Computed values

When a substitutional sulfur impurity at the oxygen site in Sc₃PdO (Cmcm) (1 in every 6 substituted) is calculated with DFT (PBEsol), the substitution energy is 2.87 eV.
We ran r2SCAN meta-GGA on a substitutional zinc impurity at the aluminum site in ZrIn₂Al (I4/mmm) (1 in every 9 substituted) and found that its substitution energy is 0.35 eV.
We ran DFT (PBEsol) on Pt substituting for Si in fluorite-type CoSi2 (Fm-3m) (1 in 16) and found that its substitution energy is 1.06 eV.
We ran DFT (PBEsol) on In substituting for Ag (next to 5 Ag and 5 Sc) in Sc2AuAg3 (P4mm) (1 in 12) and found that its substitution energy is -0.10 eV.
When a substitutional germanium impurity at the carbon site (next to 1 Ti and 3 W) in WTiSiC₃ (P3m1) (1 in every 12 substituted) is calculated with DFT (PBEsol), the substitution energy is 1.34 eV.
We ran r2SCAN meta-GGA on a substitutional bromine impurity at the sulfur site (5-fold site) in Sc₃S₄ (P1̄) (1 in every 16 substituted) and found that its substitution energy is 1.39 eV.
We ran r2SCAN meta-GGA on Sb substituting for Se in CdSe (Fm-3m) (1 in 27) (remark: doubtful) and found that its substitution energy is 2.25 eV.
When Au substituting for Zn in Y4Ag3Zn (P4/mmm) (1 in 4) is calculated with DFT (PBEsol), the substitution energy is -0.98 eV.
When a substitutional gadolinium impurity at the titanium site (12-fold site) in Ti₅Te₄ (I4/m) (1 in every 15 substituted) is calculated with DFT (PBEsol), the substitution energy is 0.82 eV.
We ran r2SCAN meta-GGA on a substitutional tellurium impurity at the selenium site (site 7 of 7) in ordered Sn₀.₇₅Ge₀.₂₅S₀.₂₅Se₁.₇₅ (P3m1) (1 in every 28 substituted) (remark: doubtful: it includes the strain energy of another functional's geometry) and found that its substitution energy is 0.67 eV.
When a substitutional phosphorus impurity at the antimony site (4-fold site) in Ba₃Mg₂Cu₂Sb₄ (P3̄m1) (1 in every 16 substituted) is calculated with r2SCAN+D3(BJ)-ATM, the substitution energy is -0.32 eV.
When a substitutional bismuth impurity at the silicon site (site 3 of 3) in β′-Mg₉Si₅ (1 in every 10 substituted) is calculated with rMS-RPBEl, the substitution energy is 0.07 eV.
We ran r2SCAN meta-GGA on a substitutional tellurium impurity at the antimony site (site 1 of 3) in ordered InP₀.₆₂₅Sb₀.₃₇₅ (Pm) (1 in every 6 substituted) and found that its substitution energy is -0.01 eV.
When a substitutional lead impurity at the manganese site in Ni2In-type MnCoGe (1 in every 12 substituted) is calculated with r2SCAN+rVV10, the substitution energy is 3.86 eV.
We ran optB88-vdW on a substitutional tin impurity at the magnesium site in Mg₃La₄ (Cmmm) (1 in every 12 substituted) (remark: doubtful: it includes the strain energy of another functional's geometry) and found that its substitution energy is -1.65 eV.
We ran HSE06 hybrid DFT on a substitutional ruthenium impurity at the rhodium site in La₅Rh₂Au (Fmmm) (1 in every 8 substituted) and found that its substitution energy is 0.95 eV.
When a substitutional phosphorus impurity at the nitrogen site (site 2 of 4) in Ga₅N₄As (R3m) (1 in every 16 substituted) is calculated with DFT-LDA (remark: doubtful: it includes the strain energy of another functional's geometry), the substitution energy is 1.78 eV.
We ran BEEF-vdW on Ga substituting for Ge (site 2 of 3) in Sn2Ge3Si7 (Pm) (1 in 6) (remark: doubtful: it includes the strain energy of another functional's geometry) and found that its substitution energy is 0.19 eV.
We ran r2SCAN meta-GGA on a substitutional germanium impurity at the antimony site (site 2 of 3) in Ga₅Al₂P₄Sb₃ (Cm) (1 in every 9 substituted) and found that its substitution energy is 0.28 eV.
We ran DFT (PBEsol) on substitutional palladium (site 1 of 2) in Cu (copper) (C2/m) (1 in every 27 substituted) and found that its substitution energy is -0.34 eV.
When a substitutional zinc impurity at the cadmium site in BeCd₄Te₅ (I4̄) (1 in every 12 substituted) is calculated with r2SCAN meta-GGA, the substitution energy is 0.05 eV.
We ran DFT (PBEsol) on a substitutional selenium impurity at the tellurium site in MnTe (manganese monotelluride) (I4̄m2) (1 in every 16 substituted) and found that its substitution energy is -0.67 eV.
When a substitutional cadmium impurity at the indium site (site 2 of 3) in In₃B₃P₅As (P3m1) (1 in every 9 substituted) is calculated with r2SCAN meta-GGA, the substitution energy is 0.20 eV.
We ran PET-OMat-S (machine-learned potential) on As substituting for Se (site 1 of 6) in Cd2Zn2Se3Te (Cm) (1 in 12) and found that its substitution energy is 1.52 eV.
We ran r2SCAN meta-GGA on a substitutional germanium impurity at the gallium site (4-fold site) in Sr₂Pt₄Ga₃Si (C222) (1 in every 9 substituted) and found that its substitution energy is 0.28 eV.
When a substitutional aluminum impurity at the zinc site in La₃ZnO₆ (Cmc2₁) (1 in every 4 substituted) is calculated with HSE06 hybrid DFT, the substitution energy is -6.68 eV.
When a substitutional calcium impurity at the strontium site (site 2 of 2) in Ba₃Sr₄O₇ (Immm) (1 in every 8 substituted) is calculated with r2SCAN meta-GGA, the substitution energy is 0.00 eV.
When a substitutional germanium impurity at the oxygen site in hexagonal perovskite barium nickel trioxide (1 in every 18 substituted) is calculated with r2SCAN+rVV10, the substitution energy is 3.15 eV.
When a substitutional indium impurity at the silicon site in chalcopyrite zinc silicon diarsenide (1 in every 8 substituted) is calculated with HSE06 hybrid DFT (remark: doubtful: it includes the strain energy of another functional's geometry), the substitution energy is 0.84 eV.
When Sc substituting for Ta in ZrTaIr2Si2 (P21/m) (1 in 4) is calculated with HSE06 hybrid DFT (remark: doubtful: it includes the strain energy of another functional's geometry), the substitution energy is -0.88 eV.
When a substitutional vanadium impurity at the germanium site in α-germanium(II) telluride (R3m) (1 in every 16 substituted) is calculated with DFT (PBEsol) (remark: doubtful), the substitution energy is 0.61 eV.
We ran DFT (PBEsol) on a substitutional cadmium impurity at the gallium site (site 1 of 3) in FeGa (R3̄m) (1 in every 13 substituted) and found that its substitution energy is 2.38 eV.